DFT results

AgTlSe2 in R3m, (11-20) surface, 8.7 Å film
functional: PET-OMat-S (machine-learned potential)
γ_surf: 0.19 J/m²

ordered Hf0.5Ti0.5GeSi in F222, No. 22, (110) surface plane, 10.9 Å thick
functional: PBEsol
N(E) within ~0.2 eV of EF: 0.508 states/eV per atom

ordered FeS0.5Se0.5 in P21/m, No. 11, 2D sheet, 1 ML
functional: rVV10
remark: doubtful
N(E) within ~0.2 eV of EF: 0.601 states/eV per atom

AlSc2N3 in C2/m, No. 12
functional: PBE
remark: doubtful: it includes the strain energy of another functional's geometry
ΔHf: -1.54 eV atom⁻¹

SnZrSe4 in I-4, No. 82
functional: PBEsol
lattice constant a: 5.755 Å
c lattice constant: 10.92 Å
mass density: 4.830 g cm⁻³
mean NN distance: 2.537 Å
average bond length from Zr to its 4 closest atoms: 2.534 Å

GaAu, (001) surface slab, around 13 angstroms thick, outermost gallium swapped out for zinc
functional: RPBE
WF: 3.59 eV

Ge7Sn in P3m1, neutral Ge vacancy (site 7 of 7), 32-atom cell
functional: PBEsol
average outward displacement of the defect's nearest neighbors: -0.400 Å
max. displacement of host atoms: 0.533 Å

Ni3PdGe2Si2 in Pm, No. 6
functional: PBEsol
N(E) within ~0.4 eV of EF: 0.302 states/eV per atom